DFT results

crystal	space group	theory	remark	formation energy referenced to the C2 phases of LaYNb₂O₈ and LaYTa₂O₈ [meV/atom]
NbTaYLaO₈	C2, monoclinic	LAK	doubtful: it includes the strain energy of another functional's geometry	0.306